{"compound": "V2Co2GaSb", "space_group": "I-42d", "method": "r²SCAN+SOC", "valence spin splitting [meV]": 0.00, "conduction spin splitting [meV]": 0.00}
{"compound": "orthorhombic C₅H₈FNO₂", "space_group": "P2₁2₁2₁, no. 19", "method": "r²SCAN+SOC", "valence spin splitting [meV]": 0.00, "conduction spin splitting [meV]": 0.00}